DFT results

* Ca2Mn2Ni15 [R-3m]: r2SCAN meta-GGA magnetic moment 0.9 μB/atom
* Al24RuTi7 [P4/mmm, #123]: r2SCAN meta-GGA magnetic moment 0.0 μB/atom
* ScVSi [Pmmn]: r2SCAN+rVV10 magnetic moment 0.0 μB/atom
* Cu3Pt4 [R-3m, #166]: r2SCAN+rVV10 magnetic moment 0.0 μB/atom
* Ag4BiIn3Se8O32 [C2/m, #12]: r2SCANh magnetic moment 0.0 μB/atom
* AlFe8Zr3 [R3m, #160]: r2SCAN meta-GGA magnetic moment 1.2 μB/atom
* Ti2PSe2 [R-3m, #166]: r2SCAN+rVV10 magnetic moment 0.0 μB/atom
* Sn3Se4 [R-3m, #166]: r2SCAN meta-GGA magnetic moment 0.0 μB/atom